crystal & case & functional & remark & result \\
\hline
a-InGaZnO$_4$ at a low density of 5.53 g/cm³ & O atom (bonded to 1 In, 1 Ga and 2 Zn; 2.55 Å from the defect) at an O vacancy (charge +2; the missing O was bonded to 2 In, 1 Ga and 1 Zn; nearest metals Zn at 2.2 Å, In at 2.5 Å, In at 2.6 Å, Ga at 3.0 Å and Ga at 3.3 Å) & r2SCAN & not checked against measurements; a learned potential made the glass; includes a lasting rearrangement of the glass; without the cell's charged background, about 0.2 eV higher per unit of positive charge; with the core hole its sign may differ & O 1s XPS binding energy shift (initial-state approximation) referenced to the mean of all O sites in the defect-free film 0.20 eV; initial-state contribution to the O 1s binding energy shift, referenced to the same atom with no defect present 0.13 eV \\
methylated amorphous SiO2 (a model of SiOCH), with 2.8 Si-CH3 and 1.4 OH per nm² & reaction O-H* + MoCp2H2 → O-MoH(C5H5)2* + H2 (MoCp2H2 = bis(cyclopentadienyl)dihydridomolybdenum), 1.45 nm² cell & r2SCAN+rVV10 & one patch of a glass that a learned potential made; the slab may have a lower form & newly formed Mo-O bond length in the product 2.07 Å \\